Computed values

Within DFT-PBEsol, Zn4S3Se in P3m1, #156 (biaxially strained by +1% in the (0001) plane) is found to have an energy relative to the unstrained cell of 1.626 meV/atom and a mean in-plane stress, positive in tension of 1.455 GPa. A free-standing 2D crystal of MoS2 (+2% uniaxial strain along the shortest lattice vector) was studied in REBO (force field), where its energy relative to the unstrained cell equals 4.988 meV/atom and its uniaxial stress, positive in tension equals 2.746 N/m.